Simulation summary

Ti2FeCoSb2 [R3m], (11-20) surface, film thickness 6.2 Å | r2SCAN meta-GGA (remark: doubtful) | surface energy per unit area: 1.66 J/m²
Au8CuGe2 [C2/m], (010) surface, film thickness 16.0 Å | HSE06 hybrid DFT (remark: doubtful: it includes the strain energy of another functional's geometry) | surface energy per unit area: 0.78 J/m²
Sc3Hf2ZrN6 [C2/m], (010) surface, film thickness 14.3 Å | DFT (PBEsol) | surface energy per unit area: 3.15 J/m²
RhCu5 [Cmmm], (100) surface, 5.5 Å film | r2SCAN+SOC (remark: doubtful: it includes the strain energy of another functional's geometry) | surface energy per unit area: 1.93 J/m²
LaPdSn [Pnma], (001) surface, 15.8 Å film | optB88-vdW (remark: doubtful: it includes the strain energy of another functional's geometry) | surface energy per unit area: 1.36 J/m²
AuSn4Sb [C2/c], (001) surface, film thickness 11.8 Å | r2SCAN meta-GGA (remark: doubtful: it includes the strain energy of another functional's geometry) | surface energy per unit area: 0.44 J/m²
Rh3Pt7 [C2/m], (100) surface, film thickness 6.9 Å | HSE06 hybrid DFT (remark: doubtful: it includes the strain energy of another functional's geometry) | surface energy per unit area: 2.01 J/m²
Sr2PtZn [P21/m], (100) surface, film thickness 11.5 Å | HSE12 (remark: doubtful: it includes the strain energy of another functional's geometry) | surface energy per unit area: 0.49 J/m²
BeCd3Te4 [I-42m], (100) surface, 6.3 Å film | WC (remark: doubtful: it includes the strain energy of another functional's geometry) | surface energy per unit area: 0.81 J/m²
SrWGaO5 [C2/c], (010) surface, film thickness 9.1 Å | r2SCAN meta-GGA | surface energy per unit area: 0.62 J/m²
RbScHgBr6 [P312], (11-20) surface, film thickness 3.5 Å | DFT (PBEsol) | surface energy per unit area: 0.11 J/m²
ScAlGe [Cmcm], (100) surface, film thickness 9.8 Å | DFT (PBEsol) | surface energy per unit area: 1.38 J/m²
BaScAs [P4/nmm], (101) surface, film thickness 7.9 Å | optB88-vdW (remark: doubtful: it includes the strain energy of another functional's geometry) | surface energy per unit area: 0.87 J/m²
SrGaN [P4/nmm], (110) surface, 10.7 Å film | DFT (PBEsol) | surface energy per unit area: 0.51 J/m²
CaMgPt2Al2 [P-3m1], (10-10) surface, film thickness 15.2 Å | DFT-LDA (remark: doubtful: it includes the strain energy of another functional's geometry) | surface energy per unit area: 1.82 J/m²
Hf2ZrNi [Pnma], (001) surface, 8.6 Å film | DFT (PBEsol) | surface energy per unit area: 2.06 J/m²
IrCoNi2Al4 [I4mm], (100) surface, film thickness 8.0 Å | r2SCAN meta-GGA | surface energy per unit area: 1.97 J/m²
Ni2As [Fm-3m], (111) surface, film thickness 15.6 Å | HSEsol (remark: doubtful: it includes the strain energy of another functional's geometry) | surface energy per unit area: 0.90 J/m²
perovskite SrIrO3 [Pnma], (100) surface, 11.2 Å film | r2SCAN meta-GGA (remark: doubtful: the cells may differ in a second way, such as a distortion that only some of them made, so their differences needn't come from the stated change) | surface energy per unit area: 1.34 J/m²
SnO2 (tin dioxide) [Fd-3m], (001) surface, film thickness 8.9 Å | r2SCAN meta-GGA | surface energy per unit area: 1.05 J/m²
LaIrAs2 [R-3m], (11-20) surface, film thickness 8.1 Å | HSE06 hybrid DFT (remark: doubtful: it includes the strain energy of another functional's geometry) | surface energy per unit area: 1.21 J/m²
Ti5Co [P63/mmc], (10-10) surface, film thickness 9.4 Å | BEEF-vdW (remark: doubtful: it includes the strain energy of another functional's geometry) | surface energy per unit area: 1.84 J/m²
Pt5Ni4Cu [P4/mmm], (110) surface, film thickness 7.6 Å | MACE-MPA-0 (machine-learned potential) | surface energy per unit area: 1.91 J/m²
MgZrIrAl [F-43m], (110) surface, film thickness 4.5 Å | DFT (PBEsol) | surface energy per unit area: 1.52 J/m²